Computed values

tetragonal KMnF3 (I4/mcm, #140), substitutional gallium impurity at the manganese site (Ga_Mn), site fraction 1/8 | MS-PBEl | net spin moment of the cell: 4 μB | largest spin moment on one atom: 4.570 μB
InGaAl3P5 (indium gallium aluminum phosphide) (P1, #1), neutral aluminum vacancy defect (Vac_Al) (site 2 of 3), 40-atom simulation cell | PBEsol+SOC (remark: doubtful: the moment doesn't fit the electron count, so bands are partly filled on this k-mesh) | net spin moment of the cell: 1.529 μB | largest spin moment on one atom: 0.183 μB | largest orbital moment on one atom, in size: 0.001 μB